Computed values

Formula & Space group & Case & Functional & Remark & Result \\
\hline
PdBi$_2$MnO$_6$ & R3, rhombohedral & substitutional Cr on the Mn site, substituted fraction x = 1/4 & MS-B86bl & not the ground state; doubtful: the moment doesn't fit the electron count, so bands are partly filled on this k-mesh & cell spin magnetic moment 10.26 μ_B; maximum local spin moment 3.001 μ_B \\
La$_3$Al$_3$Ga & Imm2, orthorhombic & - & r2SCAN & - & atomic volume 27.7 A^3/atom \\